formula  method  result
Ti8C5(01-12) [R-3m] on a tantalum nitride (100) [Fm-3m] substrate  r2SCAN+rVV10  work of separation W_sep 4.90 J m⁻²; minimum distance across the interface d_min 2.06 angstrom; contact potential difference Φ(Ti8C5) − Φ(TaN) 1.01 eV
R-3 Pd20Te7(01-12) on Imma MgB7(010)  r2SCAN+rVV10  minimum distance across the interface d_min 2.07 angstrom; interface dipole 0.880 eV